Simulation summary

| formula | case | theory | remark | result |
|---|---|---|---|---|
| a free-standing (110) film of 4 cation layers cut from tetragonal (P42/nmc) HfO2 | indexed on a 3.6 × 3.6 × 5.2 Å cell, with 2 H2O taken up on each face per 26 Å² cell | HSE06 on r²SCAN+rVV10 geometries | not checked against measurements | energy relative to the bulk monoclinic (P21/c) phase and free H2O at 0 K 97.7 meV per cation; energy of the crystal that it was cut from relative to the bulk monoclinic (P21/c) phase 154.7 meV per cation |
| slab model of the orthorhombic Pca21 Hf₀.₅Zr₀.₅O₂ (100) surface (free-standing, 2 cation layers) | polar along c, Hf and Zr ordered in alternate layers, after adsorption of 2 H₂O on each face of the 26 Å² cell | r²SCAN+rVV10 | not checked against measurements | energy relative to the bulk monoclinic (P21/c) phase and free H2O at 0 K -26.3 meV per cation; energy of the crystal that it was cut from relative to the bulk monoclinic (P21/c) phase 38.7 meV per cation |
| substrate-free ZrO₂ film 8 cation layers thick, cut parallel to the (101) plane of the non-polar Pbcn crystal | planes indexed using lattice constants 5.0, 5.6, 5.2 Å, after adsorption of 2 H₂O on each face of the 41 Å² cell | r²SCAN+rVV10 | not checked against measurements; the Pbcn crystal isn't quite a minimum; it may have no barrier to the lower form; only metastable | energy relative to the bulk monoclinic (P21/c) phase and free H2O at 0 K 230.3 meV per cation; energy above the lowest structure found for this film 42 meV per cation |